Calculated properties

Q: What does HSE06 on r²SCAN geometries give for a Zn atom (bonded to 3 O; 3.61 Å from the defect) at an O vacancy holding one H (charge +1; as H on metal; the missing O was bonded to 2 In and 1 Ga; nearest metals Ga at 1.9 Å, In at 2.4 Å, In at 2.9 Å, Zn at 3.3 Å and Zn at 4.0 Å) in amorphous InGaZnO4 of low density (4.75 g/cm³) (remark: such values missed their lab check; a learned potential made the glass)?
A: The quadrupole coupling C_Q of ⁶⁷Zn is 48.9 MHz.